DFT results

PBE+D3(BJ) run on monoclinic AlGa6InP8 (Pm), ε = +1.6% along [010], all other strain components zero finished: harmonic mean of the directional hole effective masses = 0.203 m₀
LDA run on monoclinic Na4O3Pb (Cc) finished: harmonic mean of the directional hole effective masses = 3.698 m₀
revTPSS run on rhombohedral FeO3Sb (R3m) finished: harmonic mean of the directional hole effective masses = 1.439 m₀, maximum site-projected spin moment = 3.791 μ_B
GLLB-SC run on rhombohedral BeCdSSe (R3m) finished: harmonic mean of the directional hole effective masses = 0.453 m₀